Computed values

ZnSnO3 (zinc metastannate) (space group #12), (001) slab, 22.9 Å film
functional: PBE0+D3(BJ)
E_vac − E_CBM: 5.46 eV

Si3H, sheet, with Cl for the outermost H
functional: r²SCAN
E_vac − E_CBM: 4.78 eV

alpha-PbO (space group P4/nmm), sheet, 4 layers
functional: RPBE
E_vac − E_CBM: 2.25 eV

β-germanium nitride(0001) slab (space group #176), 6.2 Å film
functional: PBEsol
E_vac − E_CBM: 5.01 eV